Calculated properties

Q: What does optB88-vdW give for a sheet of BiSbSeTe2 in R3m (2 layers)?
A: The calculated minimum vertical band gap is 0.440 eV.

Task: estimate the DFT-PBEsol result for the (110) surface of orthorhombic ordered Ge₀.₅Si₀.₅O₂ in C222₁, no. 20 (film 15.0 angstroms in thickness).
Answer: surface energy σ 0.95 J/m²